First-principles data

Formula	System	Theory	Remark	Core-level Hf 4f7/2 binding-energy shift (relative to Hf bonded to 4 N in gaseous Hf(NMe2)4) [eV]
bare, unpassivated (001) surface of the monoclinic polymorph of HfO2	Hf atom (bonded to 4 N, and to 2 O of the surface) of intact adsorbed Hf(NMe2)4, surface concentration Γ = 0.95 nm⁻²	PBEsol ΔSCF on r²SCAN+rVV10 geometries	not checked against measurements; the surface is metastable, as it has a lower form; partly dissociated, with a bond stretched by over 18%; includes a rearrangement of the slab; less sure for a transition metal in a compound	0.84